Computed values

compound  case  method  remark  result
SiO2 on 4H-SiC(11-20)  C atom (bonded to 4 Si at 1.85 to 2.15 Å; 3.0 Å from the defect's centre; 3.8 Å into the 4H-SiC from the interface) at a C vacancy (charge -2; 6.9 Å into the 4H-SiC from the interface) in a stack  r²SCAN ΔSCF on HSE06 geometries  atoms' shifts narrowly missed their lab check; one small model of the interface  ΔBE (C 1s, same atom, with defect minus without) -1.48 eV
β-Si3N4(0001) with 6.0 F and 6.0 NH per nm²  C atom (bonded to 3 H and Al; one of 2 alike) of intact adsorbed AlMe2(OiPr), coverage 0.67 per nm²  r²SCAN ΔSCF on r²SCAN+rVV10 geometries  not checked against measurements; at best metastable, as a reacted form is lower  shift in C 1s binding energy from that of C bonded to 3 H and Al in dimethylaluminum isopropoxide (DMAI) vapor -1.20 eV; initial-state part of the C 1s shift (relative to C bonded to 3 H and Al in gaseous AlMe2(OiPr)) -0.37 eV; final-state (screening) component of the C 1s core-level shift relative to C bonded to 3 H and one Al neighbour in gaseous dimethylaluminium isopropoxide -0.83 eV